Calculated properties

Crystal, Symmetry, Case, Functional, Remark, Result
Pb on In's site in free-standing monolayer InSe, -, -, dielectric-dependent range-separated hybrid r2SCAN, such values missed their lab check, transition level above valence band (+1/0) 1.68 eV; transition level below conduction band (+1/0) 1.50 eV; transition level relative to the vacuum level (+1/0) -5.27 eV; transition level above valence band (0/-1) 2.27 eV; transition level below conduction band (0/-1) 0.91 eV; transition level relative to the vacuum level (0/-1) -4.68 eV
wurtzite polymorph of Zn₀.₆₇Mg₀.₃₃O with S substituting for 2.08 of every 100 anions, -, "stress-free, one quasi-random Zn32Mg16O47S cell", r2SCAN, not checked against measurements, longitudinal sound speed along c at open circuit 6.81 km/s
amorphous In-Ga oxide (In:Ga = 3:1), -, "O atom (of a hydroxyl; neighbours Ga at 1.91 Å (which has 4 O), In at 2.22 Å (6 O), In at 2.27 Å (6 O); H at 0.994 Å; 0.99 Å from the defect) at interstitial H (charge +1; as a hydroxyl; nearest metals Ga at 2.3 Å, In at 2.6 Å, In at 2.8 Å, In at 3.0 Å and In at 3.0 Å), 1 eV broadening, energy scale calibrated to ZnO's measured peak", r2SCAN with a full core hole, not checked against measurements; a learned potential made the glass, peak cross-section of the O K-edge absorption (1st of 2 peaks) 1.10 Mb; peak cross-section of the O K-edge absorption (2nd of 2 peaks) 1.59 Mb
"substrate-free ZrO₂ film with a thickness of 6 cation layers, cut parallel to the (100) plane of the polar Pca21 crystal", -, "polar axis c, 1×2 cell, bare, doped with 2 N for O and 1 O vacancy per 51 Å² cell, dopants in the middle layers", PBEsol on r2SCAN+rVV10 geometries, not checked against measurements; the doped film is only metastable, solution energy (taking up NH3 and giving off H2O) 2.904 eV per N; magnitude of the change on doping in the vacuum-level step 0.13 eV
reaction Ti(CH3CH(CH3)O)4(g) + 3 SiH3Cl(g) → TiSi2(s) + SiHCl3(g) + 4 CH3C(CH3)O(g) + 6 H2(g), -, -, ωB97M-V with measured sublimation enthalpies and rev-vdW-DF2's formation energy of the solid, this method missed its lab check, reaction enthalpy at 298 K 3.86 eV
α-SnO, P4/nmm, "Si on O's site, in the growth that favours it most, with chemical potentials relative to the elements of -3.29 eV for Si and -2.93 eV for O", r2SCAN+rVV10 with HSE06 band edges, an unsure finite-size correction; the defect may not keep this charge in a larger cell; not checked against measurements, formation energy with Fermi level at valence band top (charge -1) 7.89 eV
"Mo(110), with half a layer of O in threefold hollows (2×1)", -, "one impact of a neutral 25 eV Ar atom, incident along the normal, on a line that passes 0.72 Å from O 1.1 Å above the top and 0.97 Å from Mo 0.1 Å below the top, slab at 0 K", r2SCAN molecular dynamics, "one trajectory, not a mean", "greatest depth of the Ar (below the host's highest atom, negative above it) -1.48 Å; closest approach of the projectile to any Mo atom 1.80 Å; closest approach of the projectile to any O atom 1.63 Å; greatest recoil energy of any of the slab's Mo atoms 5.01 eV; greatest recoil energy of any of the slab's O atoms 5.40 eV"
AlN (aluminum nitride), -, "Pᵢ defect, charge -1", PBEsol, -, distance from P to Al (the 3rd to 4th nearest Al) 2.51 Å; stretching force constant between P and Al (the 3rd to 4th nearest Al) 2.5 eV/Å²
two-atom system of uncharged Be and Se in free space, -, "lowest electronic state found, positive if the Se end is positive", scalar-relativistic r2SCAN, -, dipole moment (0.1 Å apart) 1.04 D; dipole moment (0.125 Å apart) 1.59 D; dipole moment (0.15 Å apart) 1.67 D; dipole moment (0.2 Å apart) 2.54 D; dipole moment (0.25 Å apart) 3.48 D; dipole moment (0.3 Å apart) 4.21 D
dissociative electron attachment to gas-phase SnF(OH)₂ forming OH⁻ and SnF(OH), -, -, r2SCAN-D4//ωB97X-D3(BJ), not checked against measurements, thermochemical threshold energy at 0 K 0.17 eV
Si, -, "(Pt(Si)–Fᵢ) defect complex, charge 0, spin 1/2, about Cs symmetry, nucleus: Si with 4 Si at 2.33 to 2.36 Å, 3.86 Å from the atom with the most spin, mean of 2 alike", PBEsol on HSE06 geometries, not a gapped ground state in this method; sensitive to the k-mesh, net spin on the atom (in its Voronoi cell) 0.018 electrons
low-k organosilicate glass (SiCOH) with a 1:1 CH3:Si ratio (Si₂₂C₂₂O₃₃H₆₆ supercell), -, "reaction Si-CH3 + HCl → Si-Cl + CH4 of one molecule with one Si-CH3 bond, at one 1.84 Å bond picked as typical, with the attacked Si bonded to 3 O and 1 C, and the leaving C to 3 H and 1 Si at angles of 109°, 112° and 112° to the bond, in the product", r2SCAN+rVV10, the glass is a bond-switching model, Bader charge of the attacked Si 3.20 e; Bader charge of the molecule's Cl -0.77 e